Crystal  Symmetry  Method  Result
hexagonal Hf₃Cu₄Sn₂  P6̄2m, no. 189  r2SCAN  Bader volume averaged over Hf sites 15.7 Å3; Bader volume averaged over Cu sites 14.9 Å3; Bader volume averaged over Sn sites 24.3 Å3
monoclinic Ca₅Ge₂N₆  C2/c, no. 15  r2SCAN  Bader volume averaged over Ca sites 13.1 Å3; Bader volume averaged over Ge sites 9.4 Å3; Bader volume averaged over N sites 18.5 Å3